[DFT-PBEsol] Fr2NaLiTe2 in P-4m2 (remark: without LO-TO splitting): maximum zone-center phonon frequency (no LO-TO splitting) = 254 cm-1
[DFT-PBEsol] LiAu₂ in Fd3̄m, no. 227 (remark: without LO-TO splitting): maximum zone-center phonon frequency (no LO-TO splitting) = 234 cm-1
[PET-OMAD-S (machine-learned potential)] HfNb₂WC₄ in R3m, no. 160 (remark: without LO-TO splitting): maximum zone-center phonon frequency (no LO-TO splitting) = 683 cm-1
[SevenNet-0 (machine-learned potential)] Ti5Co4Cu in P4/mmm (remark: without LO-TO splitting): maximum zone-center phonon frequency (no LO-TO splitting) = 220 cm-1
[DFT-PBEsol] MgTi₃Pt₄ in R3̄m, no. 166 (remark: without LO-TO splitting): maximum zone-center phonon frequency (no LO-TO splitting) = 279 cm-1
[PET-OMAD-S (machine-learned potential)] Sc₆GaSi in P6̄m2, no. 187 (remark: without LO-TO splitting): maximum zone-center phonon frequency (no LO-TO splitting) = 276 cm-1
[SevenNet-0 (machine-learned potential)] Cs₂PuO₂Br₄ in C2/m, no. 12 (remark: without LO-TO splitting): maximum zone-center phonon frequency (no LO-TO splitting) = 960 cm-1
[DFT-PBEsol] Mn₂AlGaN in P4/mmm, no. 123 (remark: without LO-TO splitting): maximum zone-center phonon frequency (no LO-TO splitting) = 793 cm-1
[PET-MAD-S 1.6 (machine-learned potential)] ZnBi₂O₆ in C2, no. 5 (remark: without LO-TO splitting): maximum zone-center phonon frequency (no LO-TO splitting) = 658 cm-1
[MACE-MPA-0 (machine-learned potential)] LiZn2AlO4 in I-42m (remark: without LO-TO splitting): maximum zone-center phonon frequency (no LO-TO splitting) = 664 cm-1
[GAM] KIrO₂ in P3̄m1, no. 164 (remark: without LO-TO splitting): maximum zone-center phonon frequency (no LO-TO splitting) = 441 cm-1
[DFT-HSE06] Ni₂AgCuSn₄ in P3̄m1, no. 164 (remark: without LO-TO splitting): maximum zone-center phonon frequency (no LO-TO splitting) = 219 cm-1